## ordered PbZr0.5Hf0.5O3 (R3m, #160)
r2SCAN results
mean electron effective mass: 0.37 electron masses

## ordered Ga0.8Al0.2P (I-4, #82)
PBEsol results
formation energy: -0.44 eV per atom

## PbCd5Se6 (R3)
M05-2X results
calculated band gap: 3.43 eV

## Na4BaP2 (sodium barium phosphide) (R-3m, #166)
HSE06 results
calculated smallest direct gap: 1.583 eV

## Ag2AlBTe2Se2 (C2)
PBEsol results
bulk modulus: 61 GPa

## ordered Ga0.25Al0.75P0.75As0.25 (Pm, #6)
evGW0@r2SCAN results
calculated band gap: 2.42 eV

## lithium aluminate (LiAlO2) (Pna2_1, #33)
LDA results
calculated band gap: 5.01 eV

## LaTi2GaC (lanthanum titanium gallium carbide) (P4/mmm, #123)
SCAN+rVV10 results
net magnetic moment: 0.28 μB per atom